Calculations on Cd substituting for Cu in Cu2FeSnS4 in I-42m (1 in 8) with PBEsol+DMFT (remark: not the ground state) yield a largest lasting moment of a d shell in the paramagnet of 3.817 μB and a largest instantaneous moment of a d shell of 3.871 μB. Calculations on a (110)-oriented surface of MgYPdAg in F-43m (7.2 Å film) with MACE-MPA-0 (machine-learned potential) yield a surface energy of 0.83 J/m2. Calculations on Be4CdTe5 in I-4m2 with N12 yield an electron effective mass of 0.38 m_e. With DFT (PBEsol), we obtain for Ti3VRu2Si4 in Amm2 a magnetic moment of 0.05 μB/atom. With rev-vdW-DF2, we obtain for neutral Sn on the Hf site (Sn_{Hf}) (site 1 of 2) in Hf2Sn2S3Se5 in P3m1 (36-atom cell) a computed gap between filled and empty levels of 0.000 eV. With DFT (PBEsol), we obtain for P substituting for Sb in Zr5TaSb2 in C2/c (1 in 8) a substitution energy of -0.47 eV. Calculations on the (100) surface of LiAgSO4 in I-4 (5.1 Å film) with DFT (r2SCAN) yield an electron affinity of 3.41 eV. With hybrid DFT (HSE06), we obtain for Zn replacing Au (Zn_{Au}) (site 2 of 4) in Pt2PdAu9 in P4/mmm (1 in 18) a density of states within about 0.4 eV of the Fermi level of 0.248 states/eV per atom. With hybrid DFT (HSE06), we obtain for SrTe3 in P-421m a computed smallest direct gap of 1.276 eV. Calculations on P replacing Se (P_{Se}) (site 2 of 2) in Sc4BiAsSe2 in P2/m (1 in 8) with DFT (PBEsol) yield a substitution energy of -0.09 eV. With DFT (r2SCAN), we obtain for Zr5Si3N in P6_3/mcm a density of states within about 0.4 eV of the Fermi level of 0.410 states/eV per atom. With hybrid DFT (HSE06), we obtain for the (100) surface of Mg2Y2Cu in Ibam (9.5 Å film) a computed band gap of 0.00 eV.